Calculated properties

1. In₈Te₄Se₃S, ultrathin sheet: PBE reciprocal of the direction-averaged inverse hole effective mass 0.230 m_e
2. Ga₅AlAs₅Bi (P3m1, #156): MACE-MPA-0 (machine-learned potential) E_form -0.29 eV/atom
3. SnSi3C4 (P-43m), -0.5% uniaxial strain along [111]: PBEsol lowest zone-centre optic mode frequency (negative when imaginary) 217.4 cm-1
4. ScTi3N4 (Pm-3m): PBEsol near-Fermi-level density of states (DOS, window half-width ≈ 0.2 eV) 0.384 states/eV per atom
5. InGaO₃ (indium gallium oxide) (Cm, #8), +2.4% equibiaxial strain in (001): PBE (remark: doubtful) reciprocal of the direction-averaged inverse hole effective mass 0.749 m_e
6. AgAsBr₄ (R3̄m, #166): PBE+D3(BJ) ρ 5.386 g/cm3, mean nearest-neighbour distance 2.778 Å, lattice parameter a 4.017 Å, c-axis length 33.26 Å, average distance from the As site to its 6 nearest neighbors 2.754 Å
7. Sc2TaVO8 (I-4): r2SCAN+rVV10 CBM effective mass 3.42 m_e
8. Sn₂CSi₂ (R3m, #160): SevenNet-0 (machine-learned potential) lowest zone-centre optic mode frequency (negative when imaginary) 32.50 cm-1
9. PdNi intermetallic (C2/m, #12): LDA (remark: doubtful: it includes the strain energy of another functional's geometry) E_form 0.06 eV/atom
10. TaNbO5 (Immm), at 4.5 GPa: PBE atomic volume 13.8 Å3/atom
11. BaAl2HfO6 (R32), on the lattice of BaAl2TiO6: PBEsol+U theoretical electronic band gap 3.14 eV
12. Ti₄CdSnC₂ (titanium cadmium tin carbide) (P6̄m2, #187): LDA atomic volume 14.2 Å3/atom
13. NbW₂TiSe₈ (niobium tungsten titanium selenide) (Pmm2, #25): MS2 theoretical electronic band gap 0.00 eV
14. ordered Sn₀.₅Ge₁.₅Pb (I4̄m2, #119), uniaxial strain ε = +3% along [100]: PBEsol c-axis length 18.51 Å, ρ 6.718 g/cm3, mean nearest-neighbour distance 2.705 Å, shortest Ge–neighbor distance in the first coordination shell 2.674 Å, largest Ge–ligand distance in the first coordination shell 2.748 Å, average strain perpendicular to the loading direction -0.849 %
15. NbSeTe (P3m1, #156), -1.2% equibiaxial strain in (0001): PBE+D3(BJ) lattice parameter a 3.480 Å, c-axis length 25.80 Å, ρ 7.350 g/cm3, mean nearest-neighbour distance 2.668 Å, shortest Se–neighbor distance in the first coordination shell 2.590 Å, largest Se–ligand distance in the first coordination shell 2.614 Å
16. ordered Cd₀.₅Hg₀.₅Te (P4̄m2, #115): PBE atomic volume 36.3 Å3/atom
17. TiCoPtRu intermetallic (Pmmm, #47): PBEsol near-Fermi-level density of states (DOS, window half-width ≈ 0.2 eV) 0.957 states/eV per atom, average band velocity magnitude at EF 3.490 10⁵ m/s
18. MgIn2SbP (P63mc): MACE-MPA-0 (machine-learned potential) c44 13.86 GPa, isotropic Poisson ratio (VRH) 0.352, longitudinal sound velocity vl (polycrystalline) 3.559 km s⁻¹, vt (polycrystal) 1.703 km s⁻¹, Debye temperature ΘD from the average sound velocity 190.3 K
19. 2H-silicon carbide, uniaxial strain ε = -1.5% along [112̄0]: SevenNet-l3i5 (machine-learned potential) lowest zone-centre optic mode frequency (negative when imaginary) 235.4 cm-1
20. Mn₂SbVO₆ (P1̄, #2): PBE+U highest spin magnetic moment among all atomic sites 4.600 μB
21. MgZnSSe (Pmm2, #25): LDA theoretical minimum direct energy gap 1.862 eV
22. Li8ZrO6 (R-3): PET-OMAD-S (machine-learned potential) atomic volume 8.8 Å3/atom
23. SnMoTe₄ (tin molybdenum telluride) (P6̄m2, #187): LDA (VWN) near-Fermi-level density of states (DOS, window half-width ≈ 0.2 eV) 0.397 states/eV per atom
24. SnSi₅C₄Ge₂ (Cm, #8), (010)-plane biaxial strain: +2.25%, cell clamped out of plane: r2SCAN theoretical electronic band gap 0.00 eV